We ran r2SCAN+rVV10 on the band of the antisymmetric Mo-C stretch of C bonded to Mo and O (the lower in wavenumber of 2 such; 2 modes per cell) at the reacting site after the step Mo(CO)6 → Mo(CO)5* + CO on hydroxylated m-HfO₂(1̄11) surface (OH coverage: 2.3 nm⁻² terminal, 2.3 nm⁻² bridging) (1.3 nm² cell) (remark: such values missed their lab check in r2SCAN+rVV10; the product may have lower forms) and found that its harmonic vibrational frequency (intensity-weighted average) is 361 cm⁻¹ and its harmonic frequency with H replaced by D is 360 cm⁻¹.
When the gas-phase dissociative ionization e⁻ + Zn(NMe2) → Zn + NMe2⁺ (rearranged) + 2 e⁻ is calculated with ωB97M-V//ωB97X-D3(BJ) (remark: not checked against measurements), the reaction threshold energy from thermochemistry at 0 K is 6.08 eV.